Q: What does DFT-PBE give for the (100) surface of HfZrO4 (space group P21) (15.3 Å film)?
A: The E_surf is 1.50 J m⁻².

Q: What does HSE06@PBE give for the (1 0 0) surface plane of orthorhombic SnGeSi₄ (space group #44) (8.1 Å layer with hydrogen surface passivation)?
A: The E_vac − E_VBM is 4.82 eV.